Task: estimate the rev-vdW-DF2 result for CCOH adsorbed on the Ru (0001) facet.
Answer: net atoms-in-molecules (AIM) charge of the adsorbate -0.73 e, ΔΦ (after minus before adsorption) at one adsorbate per 1.02 nm² -0.10 eV and highest harmonic vibrational frequency of the adsorbate 3605 1/cm